When HCl(ads) → Cl(ads) + H(ads) on Mo(110) at 8.0 nm⁻² N precoverage (lateral cell area: 1.12 nm²) is calculated with r2SCAN+rVV10//rev-vdW-DF2 (remark: the same calculation in rev-vdW-DF2 missed its lab check on clean surfaces' barriers; an adsorbed state may be short-lived), the activation barrier from the adsorbed reactant is 0.54 eV.

When the elementary step CHNH2* + * → CHNH* + H* on Ru(10-15) is calculated with RPBE//rev-vdW-DF2, the activation barrier from the adsorbed reactant is 1.01 eV.